Computed values

DFT-PBE run on WMo (space group R-3m) finished: DOS within ~0.2 eV of EF = 0.786 states/eV per atom, mean carrier speed at the Fermi energy = 6.583 10⁵ m/s, total energy with respect to the P21/m structure = 387.3 meV per atom
SCAN run on monoclinic AlMo2W (space group P2/m, monoclinic), +1.6% isotropic strain within the (100) plane finished: DOS within ~0.2 eV of EF = 0.627 states/eV per atom, mean carrier speed at the Fermi energy = 4.428 10⁵ m/s